[PBEsol ΔSCF on r2SCAN+rVV10 geometries] bare (100) face of TiN, N atom (in C10H24N3W; bonded to C and W) of the adsorbed product of the step W(NtBu)2(NMe2)2 → W(NtBu)2(NMe2)* + NMe2*, coverage = 0.86/nm2 (remark: not checked against measurements; the product may have lower forms): core-level N 1s binding-energy shift (relative to N bonded to C and W in gaseous W(NtBu)2(NMe2)2, after adding the adsorbate-free surface's work function) = -1.77 eV
[LAK on r2SCAN geometries] N-doped InAs (F-43m, 5.6×10²⁰ cm⁻³, 3.12% of As sites substituted), periodically repeated neutral impurity, at the pure host's r2SCAN+rVV10 lattice constants, SOC not included (remark: the same calculation in HSE06 missed its lab check): calculated change in the gap between the host-like VBM and CBM on doping = -0.326 eV
[HSE06 ΔSCF on r2SCAN geometries] amorphous indium gallium zinc oxide with an atomic ratio of In:Ga:Zn = 4:1:1, In atom (neighbours O at 2.14, 2.16, 2.16, 2.21, 2.34 and 2.39 Å; nearest metal Zn at 3.07 Å; 2.65 Å from the defect) at interstitial H (charge +1; as a hydroxyl; nearest metals In at 2.5 Å, In at 2.6 Å, In at 2.6 Å, In at 2.7 Å and Ga at 2.8 Å) (remark: not checked against measurements; a learned potential made the glass; without the cell's charged background, about 0.2 eV higher per unit of positive charge): EB(In 3d) − ⟨EB(In 3d, defect-free film)⟩ = 0.52 eV
[RPBE//rev-vdW-DF2] reaction Ru(C2H5)Cp(CO)2* → Ru(C2H5)(CO)2* + (Cp)* on Ru(10-11) (remark: this method puts whole depositions too far uphill): ΔE of reaction with adsorbates at infinite separation = -1.45 eV
[r2SCAN+rVV10//rev-vdW-DF2] reaction IrO(Cp)* → IrO* + (Cp)* on Ir(100) (remark: this method puts whole depositions too far uphill; an adsorbate's ring lies on the surface, and has nearly left its metal): ΔE of reaction with adsorbates at infinite separation = -1.44 eV
[hybrid DFT (HSE06)] Ga7AlAs8 (space group F-43m), interstitial W, an ordered alloy, with the pure elements as reservoirs (remark: a lower state may be missing; a hybrid suits this metal reservoir poorly; not checked against measurements): defect formation energy with EF halfway between the VBM and CBM = 4.75 eV, stable charge state q at midgap EF = 1 e, defect formation energy at the valence band maximum (q = +2) = 3.56 eV, defect formation energy at the valence band maximum (q = +1) = 4.00 eV, defect formation energy at the valence band maximum (q = 0) = 4.92 eV
[DD-RSH-CAM] ordered GeSe0.75S0.25 (space group P-1, no. 2), P_i, alloy with an ordered atomic arrangement (remark: a lower state may be missing; a charge may not be stable; a further charge may be stable; this method missed its lab check): highest stable charge state = 3 e
[optB88-vdW//rev-vdW-DF2] decomposition of surface-bound CH3CH2OH to surface-bound CH3CH2O and H on Mo(110) with 10.7 coadsorbed CO per nm², slab cell with a surface area of 1.12 nm² (remark: the same calculation in rev-vdW-DF2 missed its lab check on clean surfaces' barriers; any barrier to entering the layer is left out): transition-state energy relative to the gas-phase reactant = 0.04 eV
[r2SCAN+rVV10] unsupported 6-cation-layer ZrO2 (100) slab cleaved from the antipolar Pbca phase, Miller indices referred to a 10.1 × 5.3 × 5.1 Å cell, NH substituted for O, 1 per 27 Å² surface cell on each side (remark: not checked against measurements; the bare film is only metastable): ΔE per O → NH substitution vs. the bare slab (NH3 in, H2O out, negative if favorable) = 1.260 eV
[RPBE on r2SCAN geometries] Ta2AlC (space group P63/mmc), Nb migration by the vacancy mechanism, on Al's site, paired with a vacancy of Al (remark: the same calculation in r2SCAN missed its lab check): Q at fixed vacancy concentration = 1.28 eV
[HISS] oxygen interstitial close to the amorphous HfO2/amorphous InGaZnO4 interface, 0.7 Å from interface 1 on the a-InGaZnO4 side, q = +1: 1 In + 1 O neighbours, q = -2: 1 Ga + 1 In + 1 Zn neighbours (remark: one site in one model; the same calculation in HSE06 missed its lab check): thermodynamic transition level ε(+1/0) relative to the valence band maximum of amorphous InGaZnO4 = 2.00 eV
[RPBE//rev-vdW-DF2] MoOCl4(ads) on Mo3Si(110) (Si-term., 3.0 N(CH3)2/nm² preadsorbed), slab cell with a surface area of 1.35 nm² (remark: the same calculation in rev-vdW-DF2 missed its lab check on clean surfaces): energy of adsorption (negative = exothermic) = -0.81 eV, weakening of adsorption relative to the clean surface (positive if weaker) = 0.82 eV
[r2SCAN on HSE06 geometries] O4 Si1 Zr1 (space group I41/amd, no. 141), La_Zr-H_i associate, charge +1, spin 1/2, about C1 symmetry, nucleus: Zr with 8 O at 2.06 to 2.30 Å, 2.22 Å from the atom with the most spin (remark: this charge is never the stable one; the isotropic part lacks core polarization; in a test radical the isotropic part was over 25% off the all-electron value): Zr-91 spin-dipolar hyperfine constant A_dip (A∥ = A_iso + 2A_dip) = 0.50 MHz
[HISS] HfO2 (space group Pca21), Si on Hf's site, net spin 1 μB at charge -1 and 0 μB at charge -2 (remark: such values missed their lab check): emission FWHM at 0 K for hole capture in charge state -2 = 0.64 eV
[RPBE on r2SCAN geometries] Al1 Sc1 (space group Pm-3m, no. 221), Co_Al, chemical-potential range limited by precipitation of the pure elements or by vacancies forming spontaneously, without other compounds as competing phases (remark: not checked against measurements): dissolution energy of Co from bulk Co (Sc-rich) = -0.73 eV, dissolution energy of Co from bulk Co (Al-rich) = 0.14 eV
[r2SCAN on r2SCAN+rVV10 geometries] bare Ta(110), surface Ta atom (bonded to 2 H and 10 Ta; level with the adsorbate-free surface's top heavy atom; one of 3 alike) beside reacted trisilylamine (split into H3NSi3 (on Ta) and 6 × H (on Ta)), coverage 0.81 per nm² (remark: other products may be lower): ground-state QTAIM charge of Ta = 0.27 e, Bader atomic charge q(Ta) in the core-hole final state, hole charge counted = -0.45 e, highest minus lowest initial-state Ta 4f7/2 core-level shift (CLS) among like atoms = 0.09 eV